{"compound": "Li4Ta3NbO12", "space_group": "R3", "system": "holes", "method": "r2SCAN with spin–orbit coupling", "peak τ-scaled power factor σS²/τ at room temperature [×10¹⁰ W/(m K² s)]": 19, "peak τ-scaled power factor σS²/τ at 600 K [×10¹⁰ W/(m K² s)]": 28, "peak τ-scaled power factor σS²/τ at 900 K [×10¹⁰ W/(m K² s)]": 31}